When Fe2Pt7 (P-62m) is calculated with PET-OMat-S (machine-learned potential), the volume is 15.1 Å³ per atom. We ran r²SCAN on La8P4SSe2 (C2/m) (-2.4% axial strain in the [010] direction) and found that its maximum first-shell bond length around lanthanum is 3.055 Å and its strain averaged over the two transverse directions is 0.362 %. We ran SevenNet-0 (machine-learned potential) on the strontium zirconium lead oxide Sr2ZrPbO6 (C2/m) and found that its Hill shear modulus is 57.99 GPa, its VRH Young's modulus is 150.6 GPa, its Hill-averaged Poisson ratio is 0.298, its longitudinal wave velocity of the polycrystalline aggregate is 5.629 km/s, its transverse elastic wave velocity in the polycrystal is 3.018 km/s and its Debye temperature from elastic constants is 408.2 K. When the yttrium molybdenum oxide Y5Mo2O12 (C2/m) (+3% axial strain in the [100] direction) is calculated with HSE, the net spin moment is 0.05 μB/atom. We ran GGA-PBEsol on aluminum antimonide (AlSb) (R-3m) (pressure: 2 GPa) and found that its DOS within ~0.2 eV of EF is 0.514 states/eV per atom and its mean Fermi speed is 13.74 10⁵ m/s. When the lutetium nickel gallium germanide Lu3NiGa2Ge3 (P-62m) is calculated with PET-OMat-S (machine-learned potential), the volume is 18.7 Å³ per atom. We ran r²SCAN on the La-Zn-Pb compound La5ZnPb3 (P63/mcm) (biaxially strained by +0.8% in the (0001) plane) and found that its a is 9.901 Å, its c lattice constant is 6.930 Å, its density ρ is 7.798 g/cm3, its ⟨dNN⟩ is 3.281 Å, its shortest bond length from Pb to its first coordination sphere is 3.323 Å and its maximum first-shell bond length around lead is 3.634 Å. When CsRb2ReO4 (I-42m) is calculated with HSE, the calculated band-gap energy is 2.93 eV. We ran r²SCAN+rVV10 on the tin lead sulfide Sn2PbS3 (I4/mmm) (lattice parameters set to Sn2HgS3 values) and found that its bulk elastic modulus is 84 GPa. We ran GGA-PBEsol on vanadium aluminum carbide MAX phase (P63/mmc) and found that its volume is 11.8 Å³ per atom. We ran LDA on tetragonal silver gallium sulfide and found that its ΔEf is -0.58 eV per atom. As measured, AgGaS2 (I-42d) has a formation enthalpy of -302.8 kJ/mol (298 K, EMF). We ran r²SCAN on the V-Pt compound VPt3 (P63/mmc) (ferromagnetic) and found that its DOS within ~0.2 eV of EF is 0.880 states/eV per atom, its spin polarisation of the electronic states near the Fermi level is 50.83 % and its maximum local spin moment is 1.224 μB. In experiments on VPt3 (phase not stated), the ordered moment is 1 μB (for V, 1.7 K, atomically ordered). We ran PBEsol+SOC on the Ni-Pt-Cu compound NiPt2Cu3 (Pmmm) and found that its net spin moment is 0.15 μB/atom. We ran GGA-PBEsol on the Ru-Co compound Ru5Co2 (C2/m) (spiral order, spins rotating in 120° steps) and found that its DOS within ~0.4 eV of EF is 1.381 states/eV per atom, its maximum local spin moment is 0.885 μB and its total energy relative to the calculation initialised with parallel magnetic moments is 115.3 meV per Co atom. We ran HSE on the hafnium tantalum germanide HfTaGe (P4/nmm) and found that its DOS within ~0.2 eV of EF is 0.288 states/eV per atom. We ran SevenNet-l3i5 (machine-learned potential) on the strontium palladium zinc germanide Sr2Pd3ZnGe4 (P-4m2) and found that its single-crystal elastic constant C44 is 22.14 GPa, its Hill-averaged Poisson ratio is 0.393, its longitudinal wave velocity of the polycrystalline aggregate is 3.770 km/s, its transverse elastic wave velocity in the polycrystal is 1.582 km/s and its Debye temperature from elastic constants is 194.7 K.